DFT results

| Compound | System | Functional | Remark | Arrhenius activation energy of molecular desorption (400 °C) [eV] | Log10 of the rate constant of molecular desorption in s⁻¹ (250 °C) | Log10 of the rate constant of molecular desorption in s⁻¹ (400 °C) |
|---|---|---|---|---|---|---|
| amorphous SiO2 surface with an OH density of 4.1 nm⁻² | MoO2Cl2 adsorbed on a full inhibitor layer of bis(dimethylamino)dimethylsilane (bound by SiMe2(NMe2)2 + H* → SiC4H12N* + C2H7N; 2.1 per nm²), cell footprint 1.45 nm² | transition-state theory on rev-vdW-DF2//r2SCAN+rVV10 | not checked against measurements; one patch of a glass that a learned potential made; the slab has a lower form; with estimated vibrations | 0.70 | 10.8 | 12.3 |